Calculated properties

Within rev-vdW-DF2, MoO2I2 in C2/c is found to have a mean density of states in a window of roughly ±0.2 eV centred on E_F of 0.204 states/eV per atom.
SnTi2 in I4/mmm (+3.6% shear strain between [001] and [100]) was studied in r2SCAN, where its mean density of states in a window of roughly ±0.2 eV centred on E_F equals 1.074 states/eV per atom, its average band velocity magnitude at E_F equals 1.881 10⁵ m/s, its E(ε) − E(0) equals 7.032 meV per atom and its shear stress component equals 3.432 GPa.
Pt3Au5 in R-3m was studied in optB88-vdW (remark: doubtful), where its mean density of states in a window of roughly ±0.2 eV centred on E_F equals 0.475 states/eV per atom.
W3ZrGe2 in I4mm was studied in HSE06, where its mean density of states in a window of roughly ±0.2 eV centred on E_F equals 0.264 states/eV per atom.
Hf6N2O in P-31m was studied in BLYP, where its mean density of states in a window of roughly ±0.2 eV centred on E_F equals 0.646 states/eV per atom.
VZrS3Se in P3m1 was studied in r²SCAN+rVV10+SOC, where its mean density of states in a window of roughly ±0.2 eV centred on E_F equals 0.262 states/eV per atom, its highest spin moment of any atom equals 1.354 μ_B and its max. abs. orbital moment on a single atom equals 0.025 μ_B.
Cd3Ir2Fe in P4/mmm (on the lattice of FeIr2Al3) was studied in LDA, where its mean density of states in a window of roughly ±0.2 eV centred on E_F equals 0.669 states/eV per atom, its near-E_F spin polarization equals -52.64 % and its highest spin moment of any atom equals 1.990 μ_B.
Within MS-PBEl, ZrAsSe in Immm is found to have a mean density of states in a window of roughly ±0.2 eV centred on E_F of 0.153 states/eV per atom.
CoMoTiHf in P4mm was studied in optB88-vdW, where its mean density of states in a window of roughly ±0.2 eV centred on E_F equals 0.996 states/eV per atom, its average band velocity magnitude at E_F equals 2.800 10⁵ m/s, its near-E_F spin polarization equals -6.33 % and its highest spin moment of any atom equals 0.213 μ_B.
FeSc2Mg3 in P4/mmm was studied in PBEsol, where its mean density of states in a window of roughly ±0.2 eV centred on E_F equals 0.470 states/eV per atom.
Hf3Sb2 in R-3m was studied in r²SCAN+SOC, where its mean density of states in a window of roughly ±0.2 eV centred on E_F equals 0.722 states/eV per atom.
Within HISS, HfSeTe in P-3m1 is found to have a mean density of states in a window of roughly ±0.2 eV centred on E_F of 0.133 states/eV per atom.
C54 TiSi2 (+0.8% biaxial strain in the (100) plane) was studied in optB88-vdW, where its mean density of states in a window of roughly ±0.2 eV centred on E_F equals 0.382 states/eV per atom.
Within r²SCAN+rVV10, Sr2RuGa in R3m (+0.75% biaxial strain in the (0001) plane) is found to have a mean density of states in a window of roughly ±0.2 eV centred on E_F of 0.795 states/eV per atom, an average band velocity magnitude at E_F of 3.853 10⁵ m/s, an E(ε) − E(0) of 1.292 meV per atom and a mean in-plane stress (negative in compression) of 0.833 GPa.
Within r2SCAN, Cu2V in Immm is found to have a mean density of states in a window of roughly ±0.2 eV centred on E_F of 0.565 states/eV per atom and an average band velocity magnitude at E_F of 2.980 10⁵ m/s.
Within r2SCAN, Ru5W in P-62m is found to have a mean density of states in a window of roughly ±0.2 eV centred on E_F of 0.731 states/eV per atom, a free-carrier plasma energy averaged over all directions of 5.507 eV, a free-carrier plasma energy in the ab plane of 5.762 eV, a mean ρ_0 × λ over crystal directions of 8.359 10⁻¹⁶ Ω m², a resistivity–mean free path product in the basal plane of 7.716 10⁻¹⁶ Ω m² and a c-axis resistivity–mean free path product of 10.03 10⁻¹⁶ Ω m².
Within PBEsol, NbV6 in R-3 (on the lattice of Ta6Nb) is found to have a mean density of states in a window of roughly ±0.2 eV centred on E_F of 1.972 states/eV per atom.
Within LDA (VWN), Co6SiGe2 in P-62m is found to have a mean density of states in a window of roughly ±0.2 eV centred on E_F of 1.410 states/eV per atom, a near-E_F spin polarization of -49.05 % and a highest spin moment of any atom of 0.755 μ_B.
GaIr3YGd in R3m was studied in r²SCAN+SOC, where its mean density of states in a window of roughly ±0.2 eV centred on E_F equals 0.560 states/eV per atom, its highest spin moment of any atom equals 6.800 μ_B and its max. abs. orbital moment on a single atom equals 0.012 μ_B.
Ir7W in Fm-3m was studied in r2SCAN, where its mean density of states in a window of roughly ±0.2 eV centred on E_F equals 0.659 states/eV per atom.
NbTiSe4 in P2/m (+1% biaxial strain in the (001) plane) was studied in GFN1-xTB (tight binding) (remark: doubtful: it relaxed to a cell whose proportions differ from the given one's by over 8%), where its mean density of states in a window of roughly ±0.2 eV centred on E_F equals 1.407 states/eV per atom, its E(ε) − E(0) equals 1.059 meV per atom and its mean in-plane stress (negative in compression) equals 0.693 GPa.
SnCu2BeSe4 in I-42m (on the lattice of BeCu2SnS4) was studied in PBEsol, where its mean density of states in a window of roughly ±0.2 eV centred on E_F equals 0.037 states/eV per atom.
HgZr2Mg2 in I4/mmm was studied in PBEsol, where its mean density of states in a window of roughly ±0.2 eV centred on E_F equals 0.907 states/eV per atom.
Pb2PdLaSi in I4mm (on the lattice of LaPdGe2Si) was studied in r2SCAN, where its mean density of states in a window of roughly ±0.2 eV centred on E_F equals 0.227 states/eV per atom.
NiCuTe in F-43m was studied in r2SCAN, where its mean density of states in a window of roughly ±0.2 eV centred on E_F equals 0.512 states/eV per atom, its average band velocity magnitude at E_F equals 6.079 10⁵ m/s, its free-carrier plasma energy averaged over all directions equals 5.650 eV and its mean ρ_0 × λ over crystal directions equals 9.816 10⁻¹⁶ Ω m².
Within r2SCAN, GaIrHf in F-43m (on the lattice of HfIrSn) is found to have a mean density of states in a window of roughly ±0.2 eV centred on E_F of 1.576 states/eV per atom and an average band velocity magnitude at E_F of 2.240 10⁵ m/s.
Within MS-PBEl, AlCoRhNi in Pmmm is found to have a mean density of states in a window of roughly ±0.2 eV centred on E_F of 0.672 states/eV per atom, an average band velocity magnitude at E_F of 3.592 10⁵ m/s, a near-E_F spin polarization of -40.12 % and a highest spin moment of any atom of 1.880 μ_B.
Co2NiAl3 in P4/mmm (on the lattice of Co2PtAl3) was studied in PBEsol+SOC, where its mean density of states in a window of roughly ±0.2 eV centred on E_F equals 0.414 states/eV per atom.
AlAgZr in P-6m2 (+1.5% uniaxial strain along [0001]) was studied in BLYP, where its mean density of states in a window of roughly ±0.2 eV centred on E_F equals 0.724 states/eV per atom, its average band velocity magnitude at E_F equals 3.373 10⁵ m/s, its E(ε) − E(0) equals 0.921 meV per atom and its uniaxial stress σ (positive in tension) equals 1.057 GPa.
SnZrTiSe6 in R3 (on the lattice of HfZrSnSe6) was studied in PBEsol, where its mean density of states in a window of roughly ±0.2 eV centred on E_F equals 0.283 states/eV per atom.
Within LDA (VWN), MgIr3 in Cmmm is found to have a mean density of states in a window of roughly ±0.2 eV centred on E_F of 0.789 states/eV per atom and an average band velocity magnitude at E_F of 4.911 10⁵ m/s.
Within PBEsol, CuCo2Nb3 in P-3m1 (+2% uniaxial strain along [11-20], other dimensions held) is found to have a mean density of states in a window of roughly ±0.2 eV centred on E_F of 0.863 states/eV per atom, an E(ε) − E(0) of 5.239 meV per atom and a uniaxial stress σ (positive in tension) of 5.802 GPa.